DFT results

Within PBE, SnCdTe2 in Cmmm (+4.5% shear deformation between [010] and [001]) is found to have an energy relative to the unstrained cell of 2.988 meV/atom and a shear stress of 0.692 GPa.
Within PBEsol, ZrGeO4 in Cmmm (+2% uniaxial strain along [100]) is found to have a theoretical band gap of 1.3 eV.
CoCdF4 in P4/mmm was studied in LDA, where its magnetic moment equals 0.0 μB per atom.
Cr2Te3 in R-3 was studied in PET-OMat-S (machine-learned potential), where its lowest optical phonon at the zone centre (negative if imaginary) equals 77.14 cm⁻¹.